We ran RPBE on rescaled r²SCAN geometries on interstitial P diffusion in TaSi2 (No. 180) (the diffusing phosphorus pushes a host silicon atom off its site and takes its place along the way) (remark: not checked against measurements) and found that its [001] migration barrier ΔE_mig without zero-point vibrational energy (ZPVE) is 0.63 eV and its ZPE-corrected migration barrier in the [001] direction (ZPE from r2SCAN) is 0.61 eV.